Calculated properties

When tetragonal ordered Ba<sub>0.8</sub>Ca<sub>0.2</sub>O (No. 87) is calculated with PBEsol, the formation energy from the elements is -2.64 eV atom⁻¹.

We ran PBEsol on rhombohedral Sn<sub>3</sub>Pb<sub>4</sub>Te<sub>7</sub> (No. 160) and found that its formation energy from the elements is -0.34 eV atom⁻¹.